Computed values

* Ir(001) on top of TiO2-terminated cubic perovskite-type SrTiO<sub>3</sub>(001): r2SCAN+rVV10 (remark: this method failed a lab check: a work of adhesion's change between two substrates) work of separation 1.96 J/m², work of adhesion (at most twice the metal's surface energy) 1.96 J/m², contact angle 117 degrees
* cubic Nb(110)/tetragonal InGaSb<sub>2</sub>(100) [zincblende (110)] junction: r2SCAN+rVV10 (remark: this method failed a lab check: work of separation) work of separation 2.35 J/m²
* hexagonal Ti<sub>3</sub>Al(10-10)/hexagonal MoTe<sub>2</sub>(0001) junction: r2SCAN+rVV10 (remark: this method failed a lab check: work of separation) work of separation 1.35 J/m²
* cubic Co<sub>2</sub>FeAl(110)/cubic BP(110) junction: r2SCAN+rVV10 (remark: this method failed a lab check: work of separation) work of separation 2.94 J/m²
* two-layer InTe: r2SCAN+rVV10 (remark: this method failed a lab check: work of separation) work of separation 0.23 J/m²
* orthorhombic Sr<sub>2</sub>SnS<sub>4</sub>(100)/cubic ZnS(110) junction: r2SCAN+rVV10 work of separation 0.51 J/m², shortest distance across 2.35 Å, interface dipole -1.43 eV
* orthorhombic Ni<sub>2</sub>Si(001)/tetragonal NbPd<sub>3</sub>(112) junction: r2SCAN+rVV10 work of separation 3.94 J/m², shortest distance across 2.33 Å, contact potential 0.10 eV
* tetragonal AgGaSe<sub>2</sub>(103)/tetragonal CuAlTe<sub>2</sub>(103) junction: r2SCAN+rVV10 work of separation 1.32 J/m², shortest distance across 2.39 Å, interface dipole -0.18 eV
* orthorhombic GeSe(100)/cubic HgF<sub>2</sub>(111) junction: r2SCAN+rVV10 work of separation 0.53 J/m², shortest distance across 2.03 Å, interface dipole -1.59 eV
* hexagonal MoC(10-10)/hexagonal Ru(10-10) junction: r2SCAN+rVV10 work of separation 5.43 J/m², shortest distance across 2.09 Å, contact potential 0.85 eV
* P63/mmc Ti3AlC2(0001) on Cmc21 Al4CO4(110): r2SCAN+rVV10 (remark: this method failed a lab check: work of separation) work of separation 1.79 J/m²
* rhombohedral CaCO<sub>3</sub>(10-14)/orthorhombic SiS<sub>2</sub>(010) junction: r2SCAN+rVV10 work of separation 0.28 J/m², shortest distance across 3.02 Å, interface dipole 0.24 eV
* rhombohedral PtTe(0001)/trigonal CaSb<sub>2</sub>O<sub>6</sub>(10-11) junction: r2SCAN+rVV10 (remark: this method failed a lab check: work of separation) work of separation 0.44 J/m²
* hexagonal MoSe<sub>2</sub>(0001)/rhombohedral Ge<sub>4</sub>As<sub>2</sub>Te<sub>7</sub>(0001) junction: r2SCAN+rVV10 work of separation 0.29 J/m², shortest distance across 3.62 Å, interface dipole 0.05 eV
* rhombohedral BaNiF<sub>6</sub>(10-10)/tetragonal Zr<sub>3</sub>GeO<sub>8</sub>(001) junction: r2SCAN+rVV10 work of separation 1.06 J/m², shortest distance across 1.82 Å, interface dipole -0.51 eV
* Cu(001) on top of Si-terminated 312 MAX-type Ti<sub>3</sub>SiC<sub>2</sub>(0001): r2SCAN+rVV10 work of separation 3.76 J/m², work of adhesion (at most twice the metal's surface energy) 3.76 J/m², contact angle 30 degrees, spacing 1.69 Å